DFT results

ZnSnPSb (I2₁2₁2₁), on the lattice of ZnSnPAs | MACE-MPA-0+D3(BJ) (machine-learned potential) | bulk modulus: 93 GPa
InAl₆Sb₅As₂ (Imm2) | optB88-vdW | computed band gap: 0.86 eV